Simulation summary

GGA-PBEsol gives Sc3InN4 (Pmmm) (-1.2% biaxial strain in the (010) plane) a wavenumber of the lowest-lying optical phonon at the Brillouin zone centre (negative if imaginary) of 136.8 cm⁻¹.
AM05 predicts that Mg4ZnSe5 (R3m) has a ΔEf of -1.1 eV atom⁻¹.
MGGAC gives ilmenite-type MnNiO3 ((0001) biaxial strain, ε∥ = -3%, ε⊥ = 0) a max. atomic spin moment ms of 2.659 Bohr magnetons. When unstrained MnNiO3 (R-3) is measured, the ordered moment is 2.2 μB (for Mn, neutron diffraction).
PET-OMAD-S (machine-learned potential) gives HfSiC2 (Cm) a wavenumber of the lowest-lying optical phonon at the Brillouin zone centre (negative if imaginary) of 73.52 cm⁻¹.
BLYP+D3(BJ) predicts that BiAsSe3 (R3m) (remark: doubtful: the gap is so narrow that the bands may be inverted) has an electron band mass of 0.19 m_0.
rSCAN predicts that AlPS4 (aluminium thiophosphate) (I-4) (biaxially strained by +0.5% in the (001) plane) has an E_strained − E_unstrained of 0.054 meV atom⁻¹ and an average in-plane stress (tensile positive) of 0.112 GPa.
HSE06 hybrid DFT gives Zr2P2TeSe (Imm2) a computed bandgap energy of 0.0 eV.
TM gives rhombohedral BiAlO3 a V/N of 11 Å³/atom.